Calculated properties

formula & symmetry & system & functional & result \\
\hline
rhombohedral Al$_5$P$_3$AsSb & R3m & constrained to the Ga$_5$P$_3$AsSb lattice & DFT (r2SCAN) & mean NN distance 2.403 Å; mean Al-site bond distance (CN = 4) 2.442 Å \\
cubic BaLaPt$_4$ & F$\bar{4}$3m & constrained to the CaLaPt$_4$ lattice & DFT (r2SCAN) & mean NN distance 2.892 Å; mean Ba-site bond distance (CN = 16) 3.245 Å \\
Ir2PdGa3 & P4/mmm & +3% shear strain between [100] and [001] & DFT (r2SCAN) & mean NN distance 2.608 Å; d$_{min}$(Ga–first shell) 2.595 Å; distance from Ga to its farthest first-shell neighbor 3.247 Å \\
orthorhombic Nb$_4$C$_3$N & Cmmm & constrained to the Hf$_4$C$_3$N lattice & DFT (r2SCAN) & mean NN distance 2.260 Å; mean Nb-site bond distance (CN = 6) 2.308 Å \\
cubic TiCr$_2$ & Fd$\bar{3}$m & (001) biaxial strain, ε$_∥$ = +3%, ε$_⊥$ = 0 & DFT (r2SCAN) & mean NN distance 2.581 Å; d$_{min}$(Cr–first shell) 2.449 Å; distance from Cr to its farthest first-shell neighbor 2.485 Å \\
cubic TiTaNbIr & F$\bar{4}$3m & (001) biaxial strain, ε$_∥$ = -1.5%, ε$_⊥$ = 0 & DFT (r2SCAN) & mean NN distance 2.730 Å; d$_{min}$(Nb–first shell) 2.730 Å; distance from Nb to its farthest first-shell neighbor 2.730 Å \\
cubic Mo$_3$Pt & Pm$\bar{3}$n & constrained to the Nb$_3$Pt lattice & DFT (r2SCAN) & mean NN distance 2.661 Å; mean Mo-site bond distance (CN = 14) 3.003 Å \\
Heusler Co$_2$MnGa & - & +1.6% strain along the [110] axis, no transverse cell relaxation & DFT (r2SCAN) & mean NN distance 2.458 Å; d$_{min}$(Ga–first shell) 2.458 Å; distance from Ga to its farthest first-shell neighbor 2.484 Å \\
TiZrZn2 & P4/mmm & on the lattice of ScZrZn2 & DFT (r2SCAN) & mean NN distance 2.834 Å; mean Ti-site bond distance (CN = 8) 2.786 Å \\
orthorhombic Hg$_3$ZnSeTe$_3$ & Pmm2 & (001) biaxial strain, ε$_∥$ = +2.4%, ε$_⊥$ = 0 & DFT (r2SCAN) & mean NN distance 2.714 Å; d$_{min}$(Zn–first shell) 2.679 Å; distance from Zn to its farthest first-shell neighbor 2.727 Å \\
tetragonal BaGa$_2$Te$_4$ & P4/nbm & constrained to the BaIn$_2$Te$_4$ lattice & DFT (r2SCAN) & mean NN distance 2.817 Å; mean Ga-site bond distance (CN = 4) 2.678 Å \\
Ti2V3Pd & R-3m & on the lattice of Ti2V3Ni & DFT (r2SCAN) & mean NN distance 2.580 Å; mean Pd-site bond distance (CN = 6) 2.498 Å \\
trigonal RbScSe$_2$ & P$\bar{3}$m1 & constrained to the KScSe$_2$ lattice & DFT (r2SCAN) & mean NN distance 2.873 Å; mean Rb-site bond distance (CN = 6) 3.322 Å \\
trigonal TlCdInCl$_6$ & P312 & constrained to the TlHgInCl$_6$ lattice & hybrid DFT (HSE06) & mean NN distance 2.637 Å; mean Cd-site bond distance (CN = 6) 2.654 Å \\
tetragonal MoNi$_3$ & I4/mmm & constrained to the MoPt$_3$ lattice & DFT-PBEsol & mean NN distance 2.732 Å; mean Ni-site bond distance (CN = 12) 2.764 Å \\
stannite Cu2MnSnSe4 & I-42m & +2% biaxial strain in the (001) plane, other dimensions held & DFT (r2SCAN) & mean NN distance 2.487 Å; d$_{min}$(Cu–first shell) 2.451 Å; distance from Cu to its farthest first-shell neighbor 2.451 Å \\
monoclinic Sn$_2$PbSiO$_8$ & C2/m & constrained to the Sn$_2$GeSiO$_8$ lattice & DFT (r2SCAN) & mean NN distance 1.850 Å; mean Pb-site bond distance (CN = 6) 2.087 Å \\
tetragonal TaGe$_2$ & I4/mmm & constrained to the MoGe$_2$ lattice & DFT (r2SCAN) & mean NN distance 2.705 Å; mean Ta-site bond distance (CN = 10) 2.716 Å \\
monoclinic Ti$_2$IClBr$_4$ & Pm & constrained to the Zr$_2$IClBr$_4$ lattice & r2SCAN+D3(BJ) & mean NN distance 2.542 Å; mean Ti-site bond distance (CN = 8) 2.731 Å \\
tetragonal Pb$_5$S$_2$Se$_3$ & I4/mmm & (001) biaxial strain, ε$_∥$ = +3%, ε$_⊥$ = 0 & hybrid DFT (HSE06) & mean NN distance 3.010 Å; d$_{min}$(Pb–first shell) 2.930 Å; distance from Pb to its farthest first-shell neighbor 3.140 Å \\
ScHfZnCd & P4mm & on the lattice of ScHfZnIn & DFT (r2SCAN) & mean NN distance 2.927 Å; mean Cd-site bond distance (CN = 12) 3.125 Å \\
rhombohedral PbHg$_3$ZnS$_5$ & R3m & constrained to the CdHg$_3$ZnS$_5$ lattice & DFT (r2SCAN) & mean NN distance 2.467 Å; mean Pb-site bond distance (CN = 4) 2.765 Å \\
rhombohedral MgCd$_3$SeTe$_3$ & R3m & [11$\bar{2}$0]–[0001] shear strain: +3.6% & hybrid DFT (HSE06) & mean NN distance 2.757 Å; d$_{min}$(Cd–first shell) 2.669 Å; distance from Cd to its farthest first-shell neighbor 2.839 Å \\
Ti3HfC3N & Amm2 & on the lattice of Ti3NbC3N & DFT (r2SCAN) & mean NN distance 2.146 Å; mean Hf-site bond distance (CN = 6) 2.213 Å \\